Calculated properties

Crystal  Symmetry  Functional  Remark  Result
ordered Cd₀.₅Hg₀.₂₅Mg₀.₂₅Te  Pmm2  PBEsol  without LO-TO splitting  highest optical phonon frequency at Γ 251 cm⁻¹
LuNbS₄  C2/c  SevenNet-l3i5+D3(BJ) (machine-learned potential)  -  volume per atom 20.3 Å³/atom